| Compound | Symmetry | Case | Method | Remark | Result |
|---|---|---|---|---|---|
| FeB-type HfSi | Pnma | - | RPBE | - | D(E) averaged from about 0.4 eV below to about 0.4 eV above E$_F$ 0.284 states/eV per atom |
| Ge$_5$SiC$_2$ | P3m1 | - | DFT (PBEsol) | - | D(E) averaged from about 0.4 eV below to about 0.4 eV above E$_F$ 0.138 states/eV per atom |
| Ti$_3$CN$_2$ | P$\bar{3}$m1 | neutral carbon vacancy, 24-atom supercell | LAK | - | D(E) averaged from about 0.4 eV below to about 0.4 eV above E$_F$ 0.376 states/eV per atom |
| TiFe | Pm-3m | - | DFT (PBE) | - | D(E) averaged from about 0.4 eV below to about 0.4 eV above E$_F$ 0.412 states/eV per atom |
| Mg$_{17}$InAl$_3$Sn$_3$ | C2 | - | TPSS | - | D(E) averaged from about 0.4 eV below to about 0.4 eV above E$_F$ 0.422 states/eV per atom |
| Ti$_3$VAl$_2$C$_2$ | P3m1 | manganese at the titanium position (site 3 of 3), 1 out of 12 | DFT (r2SCAN) | - | D(E) averaged from about 0.4 eV below to about 0.4 eV above E$_F$ 0.415 states/eV per atom; spin polarisation near the Fermi level -0.97 %; M$_{tot}$ per cell 3.225 μB; max. atomic spin moment m$_s$ 2.902 μB |
| V$_2$CoNiSiGe | I2$_1$2$_1$2$_1$ | - | DFT (PBE) | doubtful | D(E) averaged from about 0.4 eV below to about 0.4 eV above E$_F$ 0.718 states/eV per atom; spin polarisation near the Fermi level 52.00 % |
| TaWSe4 | P-6m2 | Nb substituting for Ta, 1 in 4 | r2SCAN+rVV10 | - | D(E) averaged from about 0.4 eV below to about 0.4 eV above E$_F$ 0.344 states/eV per atom |
| Nb$_3$AlCN$_3$ | Pmm2 | - | optB88-vdW | - | D(E) averaged from about 0.4 eV below to about 0.4 eV above E$_F$ 0.336 states/eV per atom |
| Zr2Fe | I4/mcm | - | DFT (LDA) | - | D(E) averaged from about 0.4 eV below to about 0.4 eV above E$_F$ 1.099 states/eV per atom |
| niccolite (NiAs) | - | (11$\bar{2}$0)-oriented surface, film 5.5 angstroms in thickness | DFT (PBEsol) | - | D(E) averaged from about 0.4 eV below to about 0.4 eV above E$_F$ 0.657 states/eV per atom |
| HfSiTe | P4/nmm | I substituting for Te, 1 in 8 | r2SCAN+D3(BJ) | - | D(E) averaged from about 0.4 eV below to about 0.4 eV above E$_F$ 0.222 states/eV per atom |
| SnPtSe$_4$ | P$\bar{3}$m1 | antimony at the tin position, 1 out of 4 | rVV10 | - | D(E) averaged from about 0.4 eV below to about 0.4 eV above E$_F$ 0.284 states/eV per atom |
| Zr$_3$Co$_2$Ni$_2$Si$_5$ | Pmm2 | iron at the cobalt position (next to 6 Si and 2 Zr), 1 out of 4 | DFT (r2SCAN) | doubtful: the average over energy may be far from the value at the Fermi level itself, and can even change the other way | D(E) averaged from about 0.4 eV below to about 0.4 eV above E$_F$ 0.342 states/eV per atom |
| HfZrW$_2$O$_8$ | C222 | - | DFT (PBE) | - | D(E) averaged from about 0.4 eV below to about 0.4 eV above E$_F$ 0.429 states/eV per atom; mixing energy relative to HfWO$_4$ and ZrWO$_4$ in the I$\bar{4}$m2 structure -5.795 meV/atom |
| MgCu3S2Se2 | P3m1 | Ga substituting for Mg, 1 in 4 | DFT (PBE) | - | D(E) averaged from about 0.4 eV below to about 0.4 eV above E$_F$ 0.580 states/eV per atom |